{"compound": "Sr₃SeTe₂", "space_group": "Immm, no. 71", "method": "GGA-PBEsol", "reciprocal of the direction-averaged inverse hole effective mass [mₑ]": 0.365, "Hill shear modulus [GPa]": 23.83, "aggregate Young's modulus Y (VRH) [GPa]": 59.32, "Hill-averaged Poisson ratio": 0.244, "polycrystalline longitudinal sound velocity [km s⁻¹]": 3.806}
{"compound": "Li3Hg2In3Se3S5", "space_group": "P1", "method": "vdW-DF2", "reciprocal of the direction-averaged inverse hole effective mass [mₑ]": 0.461, "mixing energy relative to Li₃Hg₂In₃Se₈ and Li₃Hg₂In₃S₈ in the P4̄ structure [meV per atom]": 4.746}
{"compound": "BaSrNiH₄", "space_group": "Cmcm, no. 63", "method": "r²SCAN", "remark": "doubtful", "reciprocal of the direction-averaged inverse hole effective mass [mₑ]": 1.021}
{"compound": "SrYCuSeTe₂", "space_group": "Cmcm, no. 63", "method": "MVS", "reciprocal of the direction-averaged inverse hole effective mass [mₑ]": 0.486}
{"compound": "BaSn2O3", "space_group": "Imma", "method": "WC", "reciprocal of the direction-averaged inverse hole effective mass [mₑ]": 0.330}
{"compound": "Sn₂PtSe₆", "space_group": "P3̄1m, no. 162", "method": "optB88-vdW", "reciprocal of the direction-averaged inverse hole effective mass [mₑ]": 0.198, "Hill shear modulus [GPa]": 17.88, "aggregate Young's modulus Y (VRH) [GPa]": 45.34, "elastic stiffness coefficient c11 [GPa]": 110.2, "elastic stiffness coefficient c12 [GPa]": 26.64}
{"compound": "Li2PbGeSe4", "space_group": "I-42m", "method": "optB86b-vdW", "reciprocal of the direction-averaged inverse hole effective mass [mₑ]": 0.545}
{"compound": "LuSbI₆", "space_group": "C2, no. 5", "method": "optB88-vdW", "reciprocal of the direction-averaged inverse hole effective mass [mₑ]": 1.071}
{"compound": "ScInS₃", "space_group": "Cmc2₁, no. 36", "system": "isolated sheet, layer number N = 1", "method": "TM", "reciprocal of the direction-averaged inverse hole effective mass [mₑ]": 0.435}
{"compound": "Ca₂In₂S₅", "space_group": "P3̄m1, no. 164", "system": "isolated sheet, layer number N = 1", "method": "rVV10", "reciprocal of the direction-averaged inverse hole effective mass [mₑ]": 0.493}
{"compound": "CsKCd₂P₂", "space_group": "C2/m, no. 12", "method": "GGA-PBEsol", "reciprocal of the direction-averaged inverse hole effective mass [mₑ]": 0.083}
{"compound": "LaYO₃", "space_group": "C2/m, no. 12", "method": "HISS", "remark": "doubtful", "reciprocal of the direction-averaged inverse hole effective mass [mₑ]": 1.809}
{"compound": "La₃ScO₆", "space_group": "R3, no. 146", "method": "r2SCAN-L", "remark": "doubtful: the cell isn't fully relaxed", "reciprocal of the direction-averaged inverse hole effective mass [mₑ]": 1.992, "mixing energy relative to La₂O₃ and Sc₂O₃ in the R3̄c structure [meV per atom]": 23.35}
{"compound": "NaAg₃Al₂B₂S₈", "space_group": "C2, no. 5", "method": "EV93", "reciprocal of the direction-averaged inverse hole effective mass [mₑ]": 1.719, "optical transition energy (median) [eV]": 6.519}
{"compound": "Rb2NaLiCu2As2", "space_group": "Pm", "method": "TASK", "reciprocal of the direction-averaged inverse hole effective mass [mₑ]": 0.505}
{"compound": "CaMgCu₄Si₂Se₆Te₂", "space_group": "Cm, no. 8", "method": "GGA-PBEsol", "reciprocal of the direction-averaged inverse hole effective mass [mₑ]": 0.536, "mixing energy relative to MgCu₂SiSe₃Te and CaCu₂SiSe₃Te in the Cm structure [meV per atom]": 10.69}